r²SCAN run on monoclinic Ca3Mg7Pd4 in C2/m, monoclinic finished: volume = 21.9 Å3/atom
r²SCAN+rVV10 run on Rb3K2TlCl6 in C2/m finished: volume = 33.0 Å3/atom
r²SCAN run on half-Heusler TiCoAs in F-43m finished: volume = 14.4 Å3/atom
r²SCAN run on tetragonal Sr2La4Sn3O2 in I4/mmm, tetragonal finished: volume = 30.1 Å3/atom
r²SCAN run on Y2Cu3In5 in Ibam finished: volume = 21.2 Å3/atom
r²SCAN run on orthorhombic ScAg2Zn10 in Fmmm, orthorhombic finished: volume = 15.6 Å3/atom
r²SCAN+rVV10 run on C32H26Mn2N4O10 in P-1 finished: volume = 9.4 Å3/atom
r²SCAN run on orthorhombic Ba2CuSi3 in Fddd, orthorhombic finished: volume = 25.2 Å3/atom
r²SCAN run on orthorhombic YNi2Al10 in Cmcm, orthorhombic finished: volume = 15.5 Å3/atom
r²SCAN+rVV10 run on cubic Cs2NpAt6 in Fm-3m, cubic finished: volume = 49.0 Å3/atom
r²SCAN run on MoOs3 in P63/mmc finished: volume = 14.4 Å3/atom
r²SCAN run on orthorhombic ordered Zr0.75Ti0.25 in Pmmn, orthorhombic finished: volume = 21.9 Å3/atom